DFT results

1. one Fe atom on free-standing graphene with a six-atom hole (one ring) whose 6 rim atoms each carry one H: HSE06+rVV10 on r²SCAN+rVV10 geometries (remark: the same calculation in r2SCAN+rVV10 missed its lab check; a lower path may be missing) saddle-point energy for permeation relative to the free atom 0.86 eV, energy difference between the penetration transition state and an adatom on the pristine sheet, positive if the transition state is higher 1.00 eV
2. a Ge dangling bond (backed by two Ge and one Si) near the interface of SiO2 on relaxed Si0.25Ge0.75(001), 0.5 Å into the Si0.25Ge0.75 from interface 2, total charge 0, reaction: Ge• + H2 → Ge-H + H: DFT-HSE06 (remark: one path at one site in one model; the released atom ends up bonded, not free; this method missed its lab check) E_IS − E(DB⁰) − E(H₂, gas) 0.01 eV, ΔE of reaction, isolated reactants to isolated products 1.35 eV
3. amorphous In-Zn mixed oxide with a molar In-to-Zn ratio of 1:5, O atom (bonded to 1 In and 3 Zn; 2.51 Å from the defect) at an O vacancy holding two H (charge +2; as one H on metal and a hydroxyl; the missing O was bonded to 1 In and 3 Zn; nearest metals Zn at 1.9 Å, Zn at 2.2 Å, In at 2.3 Å, Zn at 2.8 Å and Zn at 3.1 Å): DFT-r2SCAN (remark: such values missed their lab check; a learned potential made the glass; the sign means little, as η is near 1) ¹⁷O C_Q 2.63 MHz, quadrupolar asymmetry 0.93
4. TaN (#187), random substitution of tantalum by silicon, Ta-site fraction 12%, overall site fraction 5.9/100: DFT-PBEsol g(E_F), electronic density of states per atom at the Fermi level 0.14 states/(eV atom)
5. Mo(110) with half a monolayer of O adsorbed at three-fold hollows in a (2×1) pattern, Ta atom (bonded to 5 Cl, and to O of the surface) of intact adsorbed TaCl5, adsorbate coverage of 0.89 per nm²: PBEsol ΔSCF on r²SCAN+rVV10 geometries (remark: not checked against measurements; at best metastable, as a reacted form is lower; less sure for a transition metal in a compound) work-function-corrected Ta 4f7/2 binding energy shift vs. Ta with 5 bonded Cl neighbours in TaCl₅ vapour (Φ of the adsorbate-free surface added) -3.17 eV
6. amorphous Ga-Zn mixed oxide with a molar Ga-to-Zn ratio of 1:1, Zn atom (neighbours O at 1.97, 1.99, 1.99 and 2.04 Å; nearest metal Ga at 2.77 Å; 5.29 Å from the defect) at an O vacancy (charge +1; the missing O was bonded to 2 Ga and 1 Zn; nearest metals Ga at 1.5 Å, Ga at 2.0 Å, Zn at 2.1 Å, Ga at 3.3 Å and Ga at 3.4 Å): DFT-r2SCAN (remark: not checked against measurements; a learned potential made the glass; the isotropic part lacks core polarization; this form is never the stable one in HSE06) isotropic value of the ⁶⁷Zn hyperfine A tensor 12.4 MHz, smallest-magnitude principal value of the ⁶⁷Zn hyperfine tensor 11.8 MHz, ⁶⁷Zn hyperfine tensor eigenvalue of second-largest magnitude 11.9 MHz, zinc-67 principal hyperfine parameter A of largest magnitude 13.4 MHz
7. gas-phase reaction Hf(OMe)3(SH) → Hf(OMe)3 + SH: a collision-limit estimate on r²SCAN-D4//PBE0-D3(BJ) (remark: not checked against measurements) upper-bound log10 k(p→∞) at 200 °C, with k in s⁻¹ -23.8, upper-bound log10 k(p→∞) at 300 °C, with k in s⁻¹ -16.3, upper-bound log10 k(p→∞) at 400 °C, with k in s⁻¹ -11.0
8. reaction Al(N(CH3)2)2Cl* → Al(N(CH3)2)Cl* + N(CH3)2* on Al-terminated θ-CuAl2(001): harmonic transition-state theory on optB88-vdW//rev-vdW-DF2 (remark: the same calculation in rev-vdW-DF2 missed its lab check on barriers) 200 °C forward rate constant, log10(k/s⁻¹) 8.5, 300 °C forward rate constant, log10(k/s⁻¹) 9.4, 400 °C forward rate constant, log10(k/s⁻¹) 10.0, log₁₀(k_−1/s⁻¹), reverse step, per site with θ = 1 for each reacting adsorbate, T = 300 °C 10.2, log10 of the reaction probability per incident gas molecule at 300 °C 0.0
9. Pt(CO)(PH₃)⁻ formation through loss of neutral CO in DEA to gaseous Pt(CO)₂(PH₃): CCSD(T)//ωB97X-D3(BJ) (remark: not checked against measurements) thermochemical reaction threshold ΔE(0 K) 0.73 eV
10. gas-phase ion-pair formation e⁻ + InF3(SMe2) → InF2(SMe2)⁺ + F⁻ + e⁻: r²SCAN-D4//ωB97X-D3(BJ) (remark: not checked against measurements) thermochemical reaction threshold ΔE(0 K) 8.66 eV
11. Si(100)-(2×1) with one Cl on each dimer atom and adsorbed HCOOH, molecular adsorbate, areal density 0.85 nm⁻²: RPBE-D3//r²SCAN+rVV10 (remark: not checked against measurements; at best metastable, as a reacted form is lower in r2SCAN+rVV10) adsorption energy, negative when adsorption is favourable -0.18 eV
12. MgO in the rock-salt structure with Sr occupying 4 of the 16 Mg sites in the cell, one quasi-random cell, stress-free, space group Cm, pseudocubic axes a ≤ b ≤ c, single domain at 0 K and fixed strain: DFT (LDA) (remark: the same calculation in r2SCAN+rVV10 missed its lab check; a very soft mode makes the permittivity uncertain along one axis; the cell is polar, so this may be a frozen ferroelectric's response; r2SCAN+rVV10 misses the rise in permittivity seen in real (Be,Mg)O films) average static dielectric constant 76.5, static dielectric constant along a 95.3, static relative permittivity along the b axis 95.3, total (ionic + electronic) dielectric constant in the c direction 38.9